DFT results

Task: estimate the DFT-PBEsol result for Pb2ZrTiO6 in R3m.
Answer: computed band gap Eg 2.54 eV

Q: What does HSE06@PBE give for tetragonal K2SnBr6 in P4/mnc (uniaxial [100] strain of +1%)?
A: The computed band gap Eg is 2.56 eV.

Task: estimate the DFT-r2SCAN result for cubic GeTe.
Answer: computed band gap Eg 0.17 eV
In experiments on GeTe (amorphous), the optical gap is 0.5 eV (300 K, photon energy where absorption coefficient is 100 cm-1, optical absorption).

Task: estimate the DFT-PBEsol result for Ba2TiSnO6 in Fm-3m.
Answer: computed band gap Eg 2.85 eV